Calculated properties

DFT (r2SCAN) predicts that the (10-12) surface of Sc2BiSe in P63/mmc has a surface energy per unit area of 0.71 J/m^2.